Within r²SCAN, CuAg$_5$Au$_2$ in Pbam, No. 55 is found to have an interband ε2 (3 eV) of 3.9 and an interband ε2 (5 eV) of 4.3.